Formula	Space group	Functional	Average volume per atom [Å^3/atom]
Mn3Fe3W2O12	P1	r2SCAN+U	11.3